Calculated properties

| Crystal | Case | Theory | Remark | Kinetic energy of the slab (at 1.3 fs) [eV] | Kinetic energy of the slab (at 8.9 fs) [eV] | Kinetic energy of the slab (at 16.7 fs) [eV] | Kinetic energy of the slab (at 25.3 fs) [eV] | Kinetic energy of the slab (at 27.5 fs) [eV] | Kinetic energy of the slab (at 66.9 fs) [eV] |
|---|---|---|---|---|---|---|---|---|---|
| initially clean buckled-dimer Si(100)-p(2×2) with 10.2 Cl atoms added per nm² | one impact of a neutral 15 eV Ar atom, θ = 0°, impact point 0.1 Å from the topmost atom, Cl, trajectory 0.10 Å from Cl sitting 1.0 Å above the top and 1.68 Å from top-level Si, T = 0 K, depth measured downward from the host's top atom, negative above it | r2SCAN molecular dynamics | one trajectory, not a mean | 0.00 | 0.00 | 0.03 | 1.40 | 2.70 | 8.03 |